Computed values

We ran r2SCAN + T-matrix on Rh at a substitutional site (Rh_Si) in diamond cubic Si (net charge +1 e) (remark: not checked against measurements) and found that its first (lowest) phonon-scattering resonance frequency, from phase shifts, whether sharp or broad is 2.7 THz.